Relaxed structures from a DFT study of (CH3)3CNH2 adsorbed on Mo(110) precovered with 2.9 (CH3)3CN per nm²

They can include metastable forms and reference structures, such as a clean host or a free molecule. Learned potentials proposed many of the starting structures, and made any amorphous part.

A slab (C24H56Mo100N6), relaxed in rev-vdW-DF2 with the first 50 atoms held:
186
Lattice="13.6343 0 0 -4.5448 12.8545 0 0 0 25" pbc="T T F"
Mo 0 0 6
Mo 2.727 0 6
Mo 5.454 0 6
Mo 8.181 0 6
Mo 10.907 0 6
Mo -0.909 2.571 6
Mo 1.818 2.571 6
Mo 4.545 2.571 6
Mo 7.272 2.571 6
Mo 9.998 2.571 6
Mo -1.818 5.142 6
Mo 0.909 5.142 6
Mo 3.636 5.142 6
Mo 6.363 5.142 6
Mo 9.089 5.142 6
Mo -2.727 7.713 6
Mo 0 7.713 6
Mo 2.727 7.713 6
Mo 5.454 7.713 6
Mo 8.181 7.713 6
Mo -3.636 10.284 6
Mo -0.909 10.284 6
Mo 1.818 10.284 6
Mo 4.545 10.284 6
Mo 7.272 10.284 6
Mo 0.909 1.286 8.226
Mo 3.636 1.286 8.226
Mo 6.363 1.286 8.226
Mo 9.089 1.286 8.226
Mo 11.816 1.286 8.226
Mo 0 3.856 8.226
Mo 2.727 3.856 8.226
Mo 5.454 3.856 8.226
Mo 8.181 3.856 8.226
Mo 10.907 3.856 8.226
Mo -0.909 6.427 8.226
Mo 1.818 6.427 8.226
Mo 4.545 6.427 8.226
Mo 7.272 6.427 8.226
Mo 9.999 6.427 8.226
Mo -1.818 8.998 8.226
Mo 0.909 8.998 8.226
Mo 3.636 8.998 8.226
Mo 6.363 8.998 8.226
Mo 9.089 8.998 8.226
Mo -2.727 11.569 8.226
Mo 0 11.569 8.226
Mo 2.727 11.569 8.226
Mo 5.454 11.569 8.226
Mo 8.181 11.569 8.226
Mo 8.187 0.007 10.392
Mo -1.815 5.141 10.448
Mo 6.385 5.161 10.414
Mo 0.001 7.687 10.435
Mo 2.734 7.723 10.447
Mo 8.178 7.7 10.424
Mo -1.8 12.839 10.41
Mo 10.9 0.002 10.459
Mo 1.812 2.565 10.479
Mo 4.533 2.58 10.466
Mo 7.27 2.564 10.46
Mo 10.014 2.573 10.472
Mo 12.719 2.562 10.454
Mo 0.904 5.142 10.489
Mo 3.634 5.146 10.473
Mo 9.087 5.156 10.471
Mo 5.472 7.703 10.462
Mo 10.891 7.722 10.454
Mo -0.9 10.277 10.482
Mo 1.815 10.277 10.464
Mo 4.543 10.293 10.463
Mo 7.283 10.276 10.466
Mo 9.992 10.283 10.468
Mo -4.53 12.847 10.453
Mo 0.912 12.846 10.479
Mo 8.083 3.881 12.549
Mo 6.454 1.24 12.59
Mo 0.918 1.321 12.569
Mo 11.876 1.264 12.629
Mo 5.449 3.833 12.612
Mo 4.523 6.397 12.556
Mo 9.975 6.42 12.575
Mo -0.97 6.45 12.617
Mo 3.676 8.938 12.597
Mo -1.745 8.957 12.579
Mo 0.932 9.014 12.649
Mo 6.384 8.97 12.569
Mo 5.445 11.55 12.578
Mo -2.678 11.594 12.637
Mo 2.756 11.593 12.634
Mo 8.156 11.6 12.632
Mo 3.649 1.219 12.652
Mo 9.091 1.251 12.654
Mo 2.763 3.804 12.684
Mo 10.87 3.82 12.658
Mo 0.032 3.881 12.679
Mo 1.801 6.414 12.674
Mo 9.102 9.023 12.653
Mo -0.005 11.582 12.688
Mo 7.264 6.424 12.762
N 10.488 2.161 13.94
N 4.189 2.816 13.944
N 9.536 10.67 13.912
N 0.348 5.551 13.968
N 1.491 10.58 13.958
H 6.142 5.39 15.011
H 7.749 5.11 15.091
N 7.05 5.866 15.09
H 3.011 8.712 15.098
H 6.17 1.533 15.17
H -1.976 9.846 15.299
H 3.928 10.229 15.34
H 3.784 0.582 15.438
C 10.444 2.058 15.431
C 4.347 2.678 15.423
H -0.98 7.455 15.405
H 10.398 8.609 15.434
C 1.767 10.496 15.43
C 9.681 10.681 15.396
H -2.408 12.193 15.415
H 2.803 12.401 15.444
H 0.49 0.004 15.535
H 9.489 0.103 15.467
H 8.351 1.48 15.512
H 12.635 1.99 15.505
H 6.454 3.252 15.496
C 0.292 5.681 15.457
H -1.88 5.936 15.513
H 1.465 7.486 15.534
H 6.159 8.327 15.529
H 11.831 0.416 15.591
H 10.859 4.194 15.638
H 2.449 6.023 15.589
H 8.793 7.654 15.584
H 7.851 9.535 15.647
H 2.424 1.701 15.693
H 0.983 3.615 15.675
H 4.397 4.842 15.707
H 0.196 8.997 15.663
C 3.039 9.664 15.665
C 5.812 2.398 15.756
H 9.145 3.752 15.754
C -2.936 9.604 15.785
H 7.629 11.279 15.784
C 9.324 1.115 15.873
C 3.483 1.522 15.93
C 11.768 1.463 15.923
H -0.752 3.851 15.912
C -0.974 6.454 15.86
C 1.511 6.47 15.94
C -3.403 12.033 15.856
H 1.09 12.489 15.931
C 10.165 3.438 16.031
H 2.814 4.096 15.956
C 8.309 10.45 16.034
C 2.006 11.891 16.002
C 3.886 3.956 16.115
C 0.23 4.295 16.101
C 0.551 9.913 16.149
H -0.27 10.643 16.125
C 7.13 6.58 16.408
H 5.054 7.226 16.373
C 6.062 7.672 16.41
C 8.549 7.118 16.508
H 9.27 6.29 16.615
H 3.162 9.407 16.731
H 5.944 2.162 16.825
H -2.772 9.566 16.875
H 9.286 1.048 16.973
H 3.587 1.398 17.021
H 11.828 1.483 17.024
H 1.531 6.536 17.041
H -1.026 6.566 16.956
H -3.307 12.06 16.955
H 10.239 3.418 17.131
H 8.392 10.383 17.131
H 2.302 11.828 17.063
H 4.065 3.899 17.201
H 0.375 4.357 17.192
H 0.784 9.688 17.203
H 6.134 8.287 17.32
H 8.667 7.793 17.367
H 7.587 4.759 17.529
H 5.856 5.197 17.538
C 6.877 5.6 17.563
H 7.014 6.119 18.525

A slab (C24H56Mo100N6), relaxed in rev-vdW-DF2 with the first 50 atoms held:
186
Lattice="13.6343 0 0 -4.5448 12.8545 0 0 0 25" pbc="T T F"
Mo 0 0 6
Mo 2.727 0 6
Mo 5.454 0 6
Mo 8.181 0 6
Mo 10.907 0 6
Mo -0.909 2.571 6
Mo 1.818 2.571 6
Mo 4.545 2.571 6
Mo 7.272 2.571 6
Mo 9.998 2.571 6
Mo -1.818 5.142 6
Mo 0.909 5.142 6
Mo 3.636 5.142 6
Mo 6.363 5.142 6
Mo 9.089 5.142 6
Mo -2.727 7.713 6
Mo 0 7.713 6
Mo 2.727 7.713 6
Mo 5.454 7.713 6
Mo 8.181 7.713 6
Mo -3.636 10.284 6
Mo -0.909 10.284 6
Mo 1.818 10.284 6
Mo 4.545 10.284 6
Mo 7.272 10.284 6
Mo 0.909 1.286 8.226
Mo 3.636 1.286 8.226
Mo 6.363 1.286 8.226
Mo 9.089 1.286 8.226
Mo 11.816 1.286 8.226
Mo 0 3.856 8.226
Mo 2.727 3.856 8.226
Mo 5.454 3.856 8.226
Mo 8.181 3.856 8.226
Mo 10.907 3.856 8.226
Mo -0.909 6.427 8.226
Mo 1.818 6.427 8.226
Mo 4.545 6.427 8.226
Mo 7.272 6.427 8.226
Mo 9.999 6.427 8.226
Mo -1.818 8.998 8.226
Mo 0.909 8.998 8.226
Mo 3.636 8.998 8.226
Mo 6.363 8.998 8.226
Mo 9.089 8.998 8.226
Mo -2.727 11.569 8.226
Mo 0 11.569 8.226
Mo 2.727 11.569 8.226
Mo 5.454 11.569 8.226
Mo 8.181 11.569 8.226
Mo 8.173 0.01 10.402
Mo 12.719 2.563 10.447
Mo -1.812 5.143 10.449
Mo 6.381 5.166 10.414
Mo -0.007 7.697 10.441
Mo 8.174 7.703 10.426
Mo -4.531 12.846 10.45
Mo -1.806 12.844 10.396
Mo 10.897 0.002 10.458
Mo 1.813 2.567 10.479
Mo 4.533 2.586 10.465
Mo 7.27 2.568 10.462
Mo 10.012 2.571 10.471
Mo 0.906 5.143 10.487
Mo 3.636 5.15 10.477
Mo 9.087 5.157 10.47
Mo 2.733 7.726 10.454
Mo 5.472 7.705 10.466
Mo 10.888 7.72 10.457
Mo -0.906 10.276 10.475
Mo 1.824 10.275 10.472
Mo 4.539 10.293 10.468
Mo 7.281 10.276 10.47
Mo 9.989 10.28 10.467
Mo 0.91 12.853 10.473
Mo 8.081 3.88 12.539
Mo 3.639 1.234 12.648
Mo 6.45 1.233 12.606
Mo 0.918 1.325 12.566
Mo 11.877 1.262 12.619
Mo 5.452 3.839 12.61
Mo 4.521 6.411 12.567
Mo 9.98 6.43 12.571
Mo -0.964 6.458 12.626
Mo -1.73 8.962 12.598
Mo 6.371 8.977 12.579
Mo -2.689 11.596 12.631
Mo -0.069 11.627 12.613
Mo 2.76 11.601 12.649
Mo 5.458 11.558 12.568
Mo 8.158 11.595 12.636
Mo 9.09 1.269 12.66
Mo 2.771 3.802 12.698
Mo 10.877 3.824 12.652
Mo 0.027 3.875 12.673
Mo 1.811 6.401 12.652
Mo 0.918 9.029 12.651
Mo 3.646 8.976 12.651
Mo 9.104 9.023 12.655
Mo 7.256 6.436 12.76
N 10.507 2.162 13.937
N 2.246 10.025 13.942
N 9.555 10.666 13.919
N 4.222 2.796 13.955
N 0.345 5.518 13.954
H 7.883 5.056 15.033
H 6.27 5.327 15.042
H 6.214 1.425 15.109
N 7.179 5.807 15.083
H 1.669 7.373 15.277
H 3.379 12.044 15.256
H 12.71 2.037 15.427
C 10.518 2.087 15.428
C 4.426 2.617 15.428
H 6.554 3.136 15.447
C 0.365 5.67 15.441
H -0.86 7.481 15.409
H 10.543 8.662 15.431
H -1.886 9.964 15.367
C 2.25 10.2 15.431
C 9.718 10.697 15.402
H -2.426 12.258 15.385
H 0.454 0.018 15.518
H 3.875 0.517 15.453
H 2.534 5.861 15.539
H 8.932 7.616 15.531
H 1.628 12.277 15.502
H 9.639 0.119 15.567
H 11.92 0.457 15.569
H 8.44 1.446 15.552
H 10.92 4.229 15.556
H -1.791 5.987 15.596
H 6.279 8.224 15.596
H 3.396 8.34 15.648
H 2.508 1.635 15.706
C 5.894 2.298 15.712
H 1.021 3.6 15.661
H 4.491 4.776 15.743
H 0.553 8.833 15.749
H 7.933 9.487 15.686
H 4.366 9.823 15.698
H 0.133 10.55 15.667
H 9.22 3.771 15.777
C 1.636 6.423 15.825
C -2.853 9.666 15.807
H 7.649 11.225 15.799
C 2.495 11.665 15.787
C -3.409 12.072 15.84
C 9.429 1.139 15.924
C 3.568 1.459 15.939
C 11.863 1.51 15.885
C -0.857 6.489 15.886
C 10.256 3.477 16.008
H -0.687 3.879 16.042
C 3.408 9.376 16.01
C 0.889 9.835 16.029
H 2.933 4.018 16.116
C 0.316 4.306 16.128
C 8.361 10.425 16.055
C 4.017 3.882 16.177
C 7.323 6.495 16.409
H 9.477 6.241 16.513
H 5.244 7.107 16.507
C 8.736 7.055 16.455
C 6.244 7.571 16.482
H 6.047 2.04 16.774
H 1.674 6.639 16.907
H -2.732 9.617 16.902
H 2.665 11.78 16.872
H -3.299 12.115 16.937
H 9.4 1.12 17.027
H 3.677 1.342 17.03
H 11.961 1.548 16.983
H -0.853 6.625 16.982
H 10.388 3.49 17.103
H 3.369 9.367 17.112
H 0.923 9.898 17.13
H 4.288 3.807 17.242
H 0.557 4.398 17.2
H 8.455 10.375 17.153
H 8.879 7.716 17.321
H 6.36 8.185 17.387
H 7.854 4.664 17.486
H 6.117 5.071 17.557
C 7.132 5.491 17.556
H 7.29 5.996 18.521

A slab (C24H56Mo100N6), relaxed in rev-vdW-DF2 with the first 50 atoms held:
186
Lattice="13.6343 0 0 -4.5448 12.8545 0 0 0 25" pbc="T T F"
Mo 0 0 6
Mo 2.727 0 6
Mo 5.454 0 6
Mo 8.181 0 6
Mo 10.907 0 6
Mo -0.909 2.571 6
Mo 1.818 2.571 6
Mo 4.545 2.571 6
Mo 7.272 2.571 6
Mo 9.998 2.571 6
Mo -1.818 5.142 6
Mo 0.909 5.142 6
Mo 3.636 5.142 6
Mo 6.363 5.142 6
Mo 9.089 5.142 6
Mo -2.727 7.713 6
Mo 0 7.713 6
Mo 2.727 7.713 6
Mo 5.454 7.713 6
Mo 8.181 7.713 6
Mo -3.636 10.284 6
Mo -0.909 10.284 6
Mo 1.818 10.284 6
Mo 4.545 10.284 6
Mo 7.272 10.284 6
Mo 0.909 1.286 8.226
Mo 3.636 1.286 8.226
Mo 6.363 1.286 8.226
Mo 9.089 1.286 8.226
Mo 11.816 1.286 8.226
Mo 0 3.856 8.226
Mo 2.727 3.856 8.226
Mo 5.454 3.856 8.226
Mo 8.181 3.856 8.226
Mo 10.907 3.856 8.226
Mo -0.909 6.427 8.226
Mo 1.818 6.427 8.226
Mo 4.545 6.427 8.226
Mo 7.272 6.427 8.226
Mo 9.999 6.427 8.226
Mo -1.818 8.998 8.226
Mo 0.909 8.998 8.226
Mo 3.636 8.998 8.226
Mo 6.363 8.998 8.226
Mo 9.089 8.998 8.226
Mo -2.727 11.569 8.226
Mo 0 11.569 8.226
Mo 2.727 11.569 8.226
Mo 5.454 11.569 8.226
Mo 8.181 11.569 8.226
Mo 5.466 0.009 10.443
Mo 1.807 2.583 10.383
Mo 10.002 2.576 10.386
Mo 0.002 7.723 10.444
Mo 5.455 7.729 10.429
Mo 1.798 10.278 10.435
Mo 7.248 10.273 10.441
Mo 2.734 0.001 10.471
Mo 10.909 0 10.481
Mo 4.543 2.569 10.453
Mo 7.286 2.57 10.455
Mo 12.72 2.575 10.464
Mo 0.902 5.15 10.473
Mo 3.649 5.145 10.472
Mo 9.088 5.14 10.464
Mo 6.352 5.154 10.471
Mo 11.807 5.159 10.47
Mo 2.747 7.704 10.461
Mo 8.153 7.73 10.464
Mo 10.895 7.707 10.454
Mo -0.905 10.284 10.486
Mo 4.552 10.275 10.482
Mo 9.995 10.278 10.485
Mo 3.636 12.841 10.459
Mo 9.094 12.833 10.471
Mo 0.931 1.333 12.62
Mo 3.628 1.253 12.557
Mo 6.29 1.321 12.6
Mo 9.104 1.328 12.621
Mo 11.76 1.371 12.588
Mo 0.072 3.809 12.595
Mo 2.688 3.828 12.615
Mo 5.474 3.814 12.644
Mo 8.172 3.848 12.578
Mo 10.87 3.843 12.637
Mo 7.247 6.436 12.569
Mo 1.717 6.464 12.601
Mo 9.963 6.468 12.635
Mo 0.952 8.961 12.618
Mo 3.651 8.964 12.564
Mo 9.113 9.023 12.572
Mo 2.74 11.589 12.62
Mo -0.934 6.403 12.657
Mo 4.514 6.372 12.678
Mo -1.81 9.044 12.672
Mo -2.768 11.609 12.69
Mo 0.015 11.555 12.673
Mo 5.497 11.594 12.66
Mo 8.166 11.617 12.656
Mo 6.344 9.011 12.754
N 4.072 4.693 13.939
N 11.31 5.427 13.926
N 4.061 12.626 13.929
N -0.349 9.9 13.962
N -4.141 12.652 13.96
H 6.331 0.663 15.027
H 12.195 1.287 15.143
N 6.471 9.434 15.1
H 7.42 9.826 15.09
H 5.85 10.255 15.115
H 7.512 1.995 15.256
H 2.45 2.927 15.307
C 0.3 0.027 15.435
C 8.398 0.009 15.392
H 0.082 2.199 15.355
H 4.147 2.372 15.41
C 3.903 4.545 15.417
C 11.265 5.321 15.417
H 7.281 6.964 15.421
H 4.671 7.601 15.416
H 1.856 9.228 15.407
H 2.335 0.791 15.473
H 9.888 1.58 15.502
H 11.413 3.154 15.459
H 9.739 3.774 15.463
H 1.848 5.208 15.487
H 10.44 7.344 15.508
C -0.215 9.927 15.451
H 2.923 10.893 15.507
H 1.131 11.609 15.453
H -0.563 12.082 15.52
C 7.228 0.986 15.598
H 9.255 6.031 15.629
H -0.537 6.473 15.64
H 3.007 6.546 15.561
H 0.668 7.933 15.601
C 13.153 1.315 15.697
H -0.302 4.714 15.652
H -2.382 10.022 15.675
C 3.43 3.129 15.77
C 10.758 3.945 15.847
H 5.953 3.951 15.796
H 5.712 5.702 15.764
H 7.613 11.694 15.75
C 2.82 5.52 15.902
C 10.262 6.348 15.935
H -1.681 8.412 15.914
C 0.901 8.967 15.889
H 9.146 10.767 15.857
C 0.161 11.345 15.885
H 5.963 12.816 15.896
C 9.649 0.636 16.008
C -0.968 5.525 15.99
C 1.684 0.142 16.072
C 5.263 4.761 16.088
C -1.524 9.48 16.101
C 3.595 11.53 16.094
C 8.654 11.724 16.1
H -2.397 12.01 16.146
H 4.541 10.989 16.206
C 7.348 7.56 16.346
H 8.347 8.021 16.369
C 4.872 8.101 16.376
C 6.289 8.648 16.367
H 4.128 8.902 16.494
H 6.931 1.048 16.658
H 12.92 1.428 16.769
H 3.325 3.025 16.863
H 10.734 3.87 16.948
H 2.743 5.519 17.002
H 10.29 6.413 17.035
H 1.036 9.007 16.984
H 0.232 11.424 16.983
H 1.606 0.558 17.09
H 9.495 0.837 17.082
H -0.987 5.528 17.092
H 3.174 11.672 17.102
H 5.165 4.76 17.186
H 7.256 6.89 17.214
H 4.733 7.384 17.197
H -1.499 9.64 17.192
H 8.648 11.85 17.195
C 6.521 9.524 17.611
H 5.868 10.408 17.628
H 7.564 9.86 17.674
H 6.304 8.932 18.514
